When the reaction As(CH3)3(g) → As(CH3)2* + CH3* (dissociative adsorption; As(CH3)2 goes to the As atom and CH3 to the Ga atom) at two bonded surface atoms (bare Ga and bare As) on adsorbate-free GaAs(110) (surface cell area 1.35 nm²) is calculated with r²SCAN+rVV10 (remark: not checked against measurements), the ΔE_ads before reaction (negative if bound) is -1.19 eV and the energy change on going from the separated reactants to the product is -1.04 eV.
When the reaction O-H* + BH3 → O-BH2* + H2 (first ligand exchange) on (101) surface of α-cristobalite SiO₂ with 4.9 Q³ silanols per nm² (1.63 nm² surface cell) is calculated with RPBE//r²SCAN+rVV10 (remark: not checked against measurements), the pre-reaction adsorption energy (negative = energetically favorable) is -0.50 eV, the overall reaction energy ΔE (isolated reactants → isolated products) is -1.10 eV, the relative energy of the adsorbed product state before desorption (separated reactants = 0) is -1.08 eV and the desorption energy of the gaseous byproduct is -0.03 eV.
We ran RPBE//r²SCAN+rVV10 on the reaction H2(g) + Cl* → H* + HCl(g) (exchange with a surface group; the molecule's H atom bonds to the surface group's Cl atom, and the rest of the molecule stays on the surface) at a surface Ga atom on otherwise clean GaP(110) (a neighbouring P bears H, 1.25 nm² cell) (remark: not checked against measurements; includes a rearrangement of the surface; that state lies past the path's highest saddle) and found that its pre-reaction adsorption energy (negative = energetically favorable) is 0.05 eV.
We ran HSE06-D3(BJ)//r²SCAN+rVV10 with a CCSD(T) cluster correction on the etch step (*N)3Si(OH) + H2O(g) → (*N)2Si(OH)2 + *NH (H2O breaking the Si-N back bond, with a neighbouring group of the surface as the proton's relay) on β-Si3N4(10-10) with 4.5 NH2 and 4.5 NH per nm² (1.32 nm² cell) (remark: not checked against measurements) and found that its energy of adsorption before reaction (negative = favourable) is -0.58 eV and its E_rxn (product minus isolated reactants) is -0.14 eV.
We ran r²SCAN+rVV10 on the reaction InCH3(g) + H* → InH(CH3)* (insertion in a surface bond) at a surface N atom on AlN(0001̄) covered with H (three in four outer atoms covered by H, A = 1.00 nm²) (remark: not checked against measurements) and found that its pre-reaction adsorption energy (negative = energetically favorable) is -1.24 eV and its relative energy of the product (non-interacting reactants taken as zero) is -1.01 eV.
We ran r²SCAN+rVV10 on the etch step *In + *OH + HF(g) → *In-F + H2O(g) (HF turning OH into H2O) on bixbyite-phase In₂O₃(111) after hydroxylation, with 3.4 μ-OH per nm² (1.78 nm² supercell) (remark: not checked against measurements) and found that its energy of adsorption before reaction (negative = favourable) is -1.05 eV, its overall reaction energy (isolated reactants to isolated products) is -0.41 eV, its ΔE on going from isolated reactants to isolated products at the preferred site among those tested is -0.41 eV and its relative energy of the adsorbed product state (separated reactants = 0) is -1.33 eV.
When the reaction Si-H* + Ti(NMe2)4 → Si-NMe2* + TiH(NMe2)3 (ligand's swap with surface hydrogen) on hydrogen-passivated Si(100)-2×1 surface with one H bonded to each dimer Si atom (1.18 nm² surface cell) is calculated with HSE06-D3(BJ)//r²SCAN+rVV10 with a ωB97M-V cluster correction (remark: not checked against measurements), the pre-reaction adsorption energy (negative = energetically favorable) is -0.73 eV, the overall reaction energy ΔE (isolated reactants → isolated products) is 0.32 eV, the relative energy of the adsorbed product state before desorption (separated reactants = 0) is -0.40 eV and the desorption energy of the gaseous byproduct is 0.72 eV.
We ran HSE06-D3(BJ)//r²SCAN+rVV10 on the etch step (*Ge)(*GeH)2Ge(OH) + H2O(g) → (*GeH)2Ge(OH)2 + *GeH (H2O breaking the Ge-Ge back bond) on (110) surface of germanium with every outermost atom terminated by a single hydrogen atom (1.36 nm² supercell) (remark: not checked against measurements) and found that its energy of adsorption before reaction (negative = favourable) is -0.34 eV and its E_rxn (product minus isolated reactants) is 0.46 eV.
We ran RPBE//r²SCAN+rVV10 on the reaction H(g) + Cl* → HCl(g) (abstraction by a radical) at a surface Sn atom next to Ge on Cl-terminated Ge(001)-(2×1) (surface cell area 2.56 nm²) (remark: not checked against measurements) and found that its ΔE_ads before reaction (negative if bound) is 0.07 eV, its reaction energy ΔE, separated reactants → separated products is -1.47 eV, its energy change from separated reactants to products still adsorbed on the surface is -1.43 eV and its desorption energy E_des (gaseous product) is -0.03 eV.
We ran HSE06-D3(BJ)//r²SCAN+rVV10 on the reaction Ga(CH3)3(g) → Ga(CH3)2* + CH3* (dissociative adsorption) at two atoms of one trimer (bare As and bare As) on clean (2×2)-reconstructed InAs(111)B surface (surface cell area 1.92 nm²) (remark: not checked against measurements) and found that its ΔE_ads before reaction (negative if bound) is -0.81 eV and its energy of reaction from isolated reactants to product, at the best site identified is -1.40 eV.
When the reaction SiH2Cl2 → SiH2Cl* + Cl* (dissociative adsorption) on bare Au(111) (1.16 nm² cell) is calculated with RPBE//r²SCAN+rVV10 (remark: not checked against measurements), the ΔE_ads before reaction (negative if bound) is 0.35 eV and the energy change on going from the separated reactants to the product is 1.22 eV.
When the ligand transfer Cl* + Zn(CH3)2 → CH3* + ZnCl(CH3), which hands CH3 to a top Mg atom (originally bonded to 5 Cl) on (101̄4)-oriented MgCl₂ surface (surface unit cell of 1.56 nm²) is calculated with r²SCAN+rVV10 (remark: not checked against measurements), the adsorption energy of the reactant in the initial state, negative when bound is -0.61 eV and the overall reaction energy, separated reactants to separated products is 1.09 eV.
We ran rev-vdW-DF2//r²SCAN+rVV10 on the etch step *In + *AsH2 + HF(g) → *In-F + AsH3(g) (HF turning AsH2 into AsH3, with its F going to In; once the site has reacted with 2 HF) on bare In0.5Ga0.5As(110) (1.46 nm² cell) (remark: not checked against measurements; the alloy is an ordered stand-in) and found that its energy of adsorption before reaction (negative = favourable) is -0.48 eV, its overall reaction energy (isolated reactants to isolated products) is 0.09 eV, its relative energy of the adsorbed product state (separated reactants = 0) is -0.71 eV and its desorption energy E_des of the volatile product is 0.80 eV.
We ran rev-vdW-DF2//r²SCAN+rVV10 on the reaction WF6 → WF5* + F* (dissociative adsorption) on bare Pd(111) surface (surface cell area 1.05 nm²) (remark: not checked against measurements; its electronic state is in doubt) and found that its ΔE_ads before reaction (negative if bound) is -0.30 eV, its energy change on going from the separated reactants to the product is 0.73 eV and its energy of reaction from isolated reactants to product, at the best site identified is 0.66 eV.
When the etch step H(g) → H (on the site's neighbour Ge), with the surface's Si-Ge parted (the first reaction of H• near the Si-Ge back bond of (*Ge)2SiCl2; once the site has reacted with 1 Cl2) on Si0.5Ge0.5(100)-(2×1), with one Cl on each dimer atom (near the site: one Ge that starts bonded to Si at 2.37, Si at 2.39, Si at 2.42 and Ge at 2.47 Å, 1.22 nm² cell) is calculated with r²SCAN+rVV10 (remark: not checked against measurements; includes the strain of a crowded layer; one random arrangement of the alloy), the energy of adsorption before reaction (negative = favourable) is -0.08 eV and the E_rxn (product minus isolated reactants) is -1.11 eV.
When the reaction NH2(g) + H* → NH3(g) (abstraction by a radical) at a surface N adatom on H-passivated GaN(0001) (2×2) surface with N adatoms (surface cell area 1.05 nm²) is calculated with r²SCAN+rVV10 (remark: not checked against measurements; the surface has already gained unpaired spins), the ΔE_ads before reaction (negative if bound) is -1.75 eV.
When the reaction N2H4 → NH2* + NH2* (dissociative adsorption) on bare Al(111) surface (surface cell area 1.10 nm²) is calculated with r²SCAN+rVV10 (remark: not checked against measurements), the ΔE_ads before reaction (negative if bound) is -0.92 eV, the energy change on going from the separated reactants to the product is -2.40 eV and the energy of reaction from isolated reactants to product, at the best site identified is -3.35 eV.
We ran ωB97M-V//r²SCAN+rVV10 on the reaction GaCl3(g) → GaCl2* + Cl* (dissociative adsorption; GaCl2 goes to the Sb atom and Cl to the Al atom) at two bonded surface atoms (bare Al and bare Sb) on adsorbate-free AlSb(110) (surface cell area 1.61 nm²) (remark: not checked against measurements) and found that its ΔE_ads before reaction (negative if bound) is -2.55 eV.
We ran RPBE//r²SCAN+rVV10 on the reaction WF6 → WF5* + F* (dissociative adsorption) on bare TiN(100) (1.16 nm² cell) (remark: not checked against measurements; its electronic state is in doubt) and found that its ΔE_ads before reaction (negative if bound) is -1.33 eV.
When the reaction BH3 → BH2* + H* (dissociative adsorption) on bare Pt(111) surface (surface cell area 1.07 nm²) is calculated with rev-vdW-DF2//r²SCAN+rVV10 (remark: not checked against measurements; its electronic state is in doubt), the ΔE_ads before reaction (negative if bound) is -2.22 eV.
We ran RPBE//r²SCAN+rVV10 on the reaction O-H* + CoCp(CO)2 → O-Co(CO)2* + CpH (first ligand exchange) on hydroxyl-covered α-Al₂O₃(0001) surface bearing 15.3 bridging OH groups nm⁻² (surface cell area 1.37 nm²) (remark: not checked against measurements) and found that its ΔE_ads before reaction (negative if bound) is 0.24 eV and its energy change from separated reactants to products still adsorbed on the surface is 3.18 eV.
When the reaction Zn(C2H5)2(g) → ZnC2H5* + C2H5* (dissociative adsorption; ZnC2H5 goes to the In rest atom and C2H5 to the In adatom) at an adatom and the nearest rest atom (bare In and bare In) on clean InN(0001)-2×2 with In adatoms (1.30 nm² cell) is calculated with rev-vdW-DF2//r²SCAN+rVV10 (remark: not checked against measurements; an electron probably moves on adsorption; its electronic state is in doubt; the surface has already gained unpaired spins), the ΔE_ads before reaction (negative if bound) is -0.87 eV.
We ran RPBE//r²SCAN+rVV10 on the ligand transfer F* + Al(C2H5)3 → C2H5* + AlF(C2H5)2, which hands C2H5 to a top Ga atom (originally bonded to 5 F) on (011̄2) GaF₃ at the fivefold site (surface unit cell of 2.01 nm²) (remark: not checked against measurements) and found that its adsorption energy of the reactant in the initial state, negative when bound is -1.15 eV, its overall reaction energy, separated reactants to separated products is -0.46 eV, its reaction energy with products still adsorbed, relative to the separated reactants is -0.59 eV, its desorption energy of the product molecule is 0.13 eV and its reaction energy with the surface in its lowest-energy configuration found, separated reactants to separated products is -0.41 eV.
When the ligand transfer F* + BF2Cl → Cl* + BF3, which hands Cl to a top Zn atom (originally bonded to 4 F and 1 O) on fluorine-passivated wurtzite ZnO(101̄0) with 11.9 fluorine atoms per nm² (surface unit cell of 1.34 nm²) is calculated with r²SCAN+rVV10 (remark: not checked against measurements; the surface is metastable, as it has a lower form), the adsorption energy of the reactant in the initial state, negative when bound is -1.11 eV, the overall reaction energy, separated reactants to separated products is -1.18 eV, the reaction energy with products still adsorbed, relative to the separated reactants is -2.17 eV and the desorption energy of the product molecule is 0.99 eV.